Simulation summary

Compound; Case; Functional; Remark; Result
a shorted capacitor of tetragonal (P42/nmc) HfO2 (100) between O-ended RuO2(100) electrodes; 8 cation planes thick, clamped to the polar phase's lattice, pseudocubic indices, fourfold axis in the plane along the polar phase's long axis, rutile RuO2 strained to fit the film, abrupt single-domain model; TASK on r²SCAN+rVV10 geometries; "the same calculation in HSE06 missed its lab check; the film's middle turned polar; an electrode reconstructed"; "mean electron SBH of the two contacts 3.75 eV; valence band offset to the electrode Fermi level, averaged over both interfaces 2.06 eV"
polar Pca2_1 Hf0.5Zr0.5O2(001) slab between the (110) faces of two molybdenum electrodes shorted together; 8 cation planes thick, ordered alloy, bcc Mo strained to fit the film, abrupt single-domain model, polarization counted from cubic fluorite, with Hf in place of all the outermost cations at its top interface, polarized toward the top interface; r²SCAN+rVV10; the same calculation in HSE06 missed its lab check; "electron barrier height for polarization directed away from the interface 1.55 eV; EC − EF at the interface that the polarisation points towards 1.50 eV; EF − EV at the interface that the polarisation points away from 3.05 eV; Schottky barrier for holes ΦBp (P toward the contact) 3.10 eV"